crystal; space group; case; functional; remark; result
amorphous InGaZnO4; -; "In atom (bonded to 5 O; 3.87 Å from the defect) at interstitial H (charge +1; as a hydroxyl; nearest metals Zn at 2.3 Å, Zn at 2.4 Å, Zn at 2.5 Å, In at 2.5 Å and In at 2.7 Å)"; HSE06 on r2SCAN geometries; "such values missed their lab check, which had only other elements; a learned potential made the glass; the sign means little, as η is near 1"; ¹¹⁵In quadrupolar coupling constant C_Q 280 MHz
corundum (Al₂O₃); -; hydrogen–magnesium complex (Hᵢ–Mg_Al), charge +1, spin 1/2, about C1 symmetry, nucleus: O with 3 Al at 1.88 to 1.99 Å, with the most spin; HSE06; this charge is never the stable one; "a_iso(¹⁷O) -53.3 MHz; axial component of the ¹⁷O hyperfine tensor, (A∥ − A_iso)/2 -122 MHz; ¹⁷O C_Q -12.6 MHz; asymmetry parameter η 0.21; spin-up minus spin-down electron count in the atom's Voronoi cell 0.784 electrons; spin-up minus spin-down s occupation in the atom's PAW sphere 0.012 electrons"
MoOBr₃; P2₁/c; -; optB88-vdW//rev-vdW-DF2; "not checked against measurements; open d shells are described poorly without a U"; ΔE_f (from solid Mo and O₂ gas and Br₂ gas) -1.2 eV atom⁻¹
Ru(0001) surface with a 1/4 ML p(2×2) oxygen adlayer in hcp hollow sites; -; "O atom (in Cl3MoO; bonded to Mo) of reacted MoOCl4 (split into Cl3MoO (on O and Ru) and Cl (on Ru)), coverage 0.99 × 10¹⁴ cm⁻²"; r2SCAN+rVV10; other products may be lower; "r(O-Mo) 1.67 Å; height above the topmost non-hydrogen atom of the adsorbate-free surface 1.7 Å"
Al adatom on Al/Lu-terminated C15 Al2Lu(110); -; unreconstructed surface, lowest-energy termination; r2SCAN; "not checked against measurements; uses lower magnetic states in which it wasn't relaxed; a lower electronic state may exist; this ideal face wouldn't be stable in equilibrium"; effective energy of formation at 300 °C with respect to the bulk stoichiometric crystal -0.12 eV
hydroxylated m-ZrO₂(1̄11), bridging OH coverage 4.5 nm⁻²; -; "reaction O-H* + HfCl4 → O-HfCl3* + HCl at a full inhibitor layer of butylphosphonic acid (bound by BuPO3H2 + OH* → PC4H10O3* + H2O; 4.5 per nm²), 1.33 nm² surface unit cell, gas-phase pressure of 10 Pa"; transition-state theory on rev-vdW-DF2//r2SCAN+rVV10; "not checked against measurements; from a constrained structure, not a true saddle; the final products' energy is unknown; the reference layer relaxed to a lower form; with estimated vibrations"; "log10 of the net rate per site in s⁻¹ at 150 °C, for this reaction in the absence of competing ones -45.5; log10 of the net rate per site in s⁻¹ at 250 °C, for this reaction in the absence of competing ones -36.9; log10 of the net rate per site in s⁻¹ at 350 °C, for this reaction in the absence of competing ones -31.0"
gaseous NF2Br; -; name: bromodifluoroamine; ωB97M-V//ωB97X-D3(BJ); -; "positive-ion energy change on relaxing from the neutral's geometry -0.72 eV; anion total energy change from the neutral's equilibrium geometry to its own (a weakly bound complex of fragments) -1.89 eV"
pseudomorphically strained Ru thin film on face-centered cubic Co(100); -; -; r2SCAN+rVV10; this method missed its lab check on wetting; "energy per atom to add ML 1, referenced to strain-free bulk metal (negative if wetting) 0.66 eV; formation energy per atom of monolayer 2 relative to the unstrained bulk metal 0.62 eV; formation energy per atom of monolayer 3 relative to the unstrained bulk metal 0.45 eV; γ(1 ML/substrate) − γ(bare substrate), with μ_metal = E_bulk 1.71 J/m^2; E_b per atom at 1 ML vs. free atoms (positive = bound) 6.01 eV; first-monolayer subsurface energy relative to the surface overlayer, per atom (negative if burial is favoured) 0.03 eV"
the reaction TiNBr2* → TiBr2* + N* on N/Ti-terminated TiN(100); -; -; harmonic transition-state theory on r2SCAN+rVV10//rev-vdW-DF2; the same calculation in rev-vdW-DF2 missed its lab check on barriers; "log10 of the forward rate constant in s⁻¹ at 200 °C -19.2; log10 of the forward rate constant in s⁻¹ at 300 °C -13.6; log10 of the forward rate constant in s⁻¹ at 400 °C -9.7; log10 of the reverse rate coefficient in s⁻¹ per surface site at 300 °C, for unit coverages of the reacting species 11.6"
the aqueous cleavage of the Si-O bond of Si(OH)2F-OSi(OH)3 (a cluster model of SiO2) by water (helped by H2PO4⁻); -; 3 further explicit waters, etchant at 1 mol/L, associative path; ωB97M-V/SMD//B3LYP-D4; "this method missed its lab check; the change with temperature is unreliable"; "Gibbs free energy barrier at 80 °C (largest rise from the reactants or any preceding minimum) 61.9 kJ/mol; log10 of the Eyring rate constant per bond (s⁻¹) at 80 °C and 1 M etchant 3.7; Gibbs free energy barrier at 160 °C (largest rise from the reactants or any preceding minimum) 77.2 kJ/mol; log10 of the Eyring rate constant per bond (s⁻¹) at 160 °C and 1 M etchant 3.6"
single interstitial Ru atom in a-Si₃N₄; -; net charge +4, Fermi energy at midgap, cell average over ground-state sites; HSE06 on r2SCAN geometries; "not checked against measurements; a learned potential made the glass; charge or spin leaves the guest in some cells; an electronic state is unsure; the guest binds to a flaw of the glass in some cells"; incorporation energy relative to an isolated Ru atom 2.28 eV
clean In0.5Ga0.5P(110); -; "reaction AsH3(g) → AsH2* + H* (dissociative adsorption; AsH2 goes to the Ga atom and H to the P atom) at two bonded surface atoms (bare Ga and bare P), 1.36 nm² cell"; r2SCAN+rVV10; one random arrangement of the alloy; "Bader charge of reacting P (TS) -0.77 e; Bader charge of reacting Ga (TS) 0.85 e; Bader charge of reacting As (TS) 0.32 e; Bader charge of reacting H (TS) 0.03 e"
CH₃NCH₂/Al₃Ti(110) (Al-terminated); -; -; rev-vdW-DF2; -; "ΔE_ZPE upon adsorption 0.04 eV; adsorption-induced work function shift Δφ for a surface area of 1.4 nm² per adsorbate -0.15 eV; highest-frequency harmonic mode of the adsorbate 2964 cm^-1"
amorphous indium gallium zinc oxide with an atomic ratio of In:Ga:Zn = 1:4:1; -; "O atom (bonded to 1 In and 2 Ga; 2.69 Å from the defect) at an O vacancy holding one H (charge +1; as H on metal; the missing O was bonded to 1 In and 2 Ga; nearest metals Ga at 1.7 Å, Ga at 1.9 Å, In at 2.2 Å, Ga at 3.4 Å and In at 3.4 Å)"; LAK on r2SCAN geometries; "such values missed their lab check; a learned potential made the glass"; NQCC C_Q for ¹⁷O 4.43 MHz
clean W(110) surface; -; reaction acetone → C3H5O* + H* (by C-H scission), 1.13 nm² supercell; r2SCAN+rVV10; -; "q_Bader of the reacting W atom at the transition state 0.30 e; q_Bader of the reacting C atom at the transition state -0.17 e; q_Bader of the reacting H atom at the transition state -0.20 e"
H₂(ads) + Cl(ads) → HCl(ads) + H(ads) on Al/Ni-terminated NiAl(110); -; -; r2SCAN+rVV10//rev-vdW-DF2; "the same calculation in rev-vdW-DF2 missed its lab check; DFT didn't follow the whole path"; activation energy E_a (reference: reactants adsorbed separately) 0.85 eV
gaseous TeF2; -; name: tellurium difluoride; PBE0-D3(BJ)//ωB97X-D3(BJ); this method's mean absolute error is over its lab check's limit; adiabatic electron affinity 2.31 eV
CH₃CH₂OH···cyclo[OSiH₂OSiH₂] reactant complex leading to CH₃CH₂OSiH₂OSiH₂OH in the gas phase; -; "singlet; second reactant: a molecular model of a siloxane ring of two Si; surface modeled: silica"; PW6B95-D3(BJ)//ωB97X-D3(BJ); not checked against measurements; enthalpy change from the free reactants at 298 K -31.1 kJ/mol
Al₈Cu₄Y; I4/mmm; DFT-r2SCAN optimised crystal structure; r2SCAN + Boltzmann transport with a constant mean free path; "this method missed its lab check; a component's sign depends on the scattering that is assumed; the bands' parts of the mean Hall coefficient nearly cancel, so unequal scattering could change even its sign"; "ordinary low-field Hall coefficient R_H for B ∥ a at 295 K (negative for electrons) 1.48 ×10⁻¹⁰ m³/C; low-field ordinary Hall coeff. (295 K, B ∥ c, n-type negative) -2.26 ×10⁻¹⁰ m³/C; orientationally averaged weak-field ordinary Hall coefficient at 295 K 0.234 ×10⁻¹⁰ m³/C"
atomic Cl adsorbed on fluorinated β-Ga2O3(010), with 2.9 terminal F and 8.7 bridging F per nm²; -; coverage of 0.73 × 10¹⁴ cm⁻²; r2SCAN+rVV10; the surface is metastable, as it has a lower form; d_min(Cl_ads-Ga_surf) 2.40 Å
appearance of F⁺ from gaseous WH₂F₂ under electron impact (co-products: WH₂F + 2 e⁻); -; -; CCSD(T)//ωB97X-D3(BJ); "not checked against measurements; a ground state's spin is unsure"; minimum energy thermochemically required for the reaction at 0 K 23.10 eV
RuF₄ on the Ru/Si-terminated CsCl-type RuSi(110) surface; -; -; rev-vdW-DF2; -; "ΔE_ZPE upon adsorption 0.02 eV; sum of net atomic Bader charges over the adsorbate -2.29 e; adsorption-induced work function shift Δφ for a surface area of 0.97 nm² per adsorbate 0.04 eV; highest-frequency harmonic mode of the adsorbate 400 cm^-1"
H/Si(001)-(2×1) (fully covered apart from the reacting sites); -; "band of the bend of SiH bonded to Cl and two Si (the lower in wavenumber of 2 such; one mode per cell) at the reacting site before the step Cl* + H* → HCl(g) (with both atoms from the first of two neighbouring top atoms that aren't dimerised (SiH-Cl and GeH-H); each site atom also has an outer H), cell area 2.4 nm²"; r2SCAN+rVV10; "not checked against measurements; this method's intensities are noisy on Si and Ge, and weak ones by twofold or more"; infrared band strength per cell for out-of-plane polarisation 0.0 km/mol
the reaction CH3CH2CH3* → CH3CH2CH2* + H* on Si-terminated NiSi2(111); -; -; rev-vdW-DF2; this method missed its lab check; "activation barrier relative to the adsorbed reactant 1.56 eV; energy of the activated complex relative to the reactant in the gas phase 1.28 eV"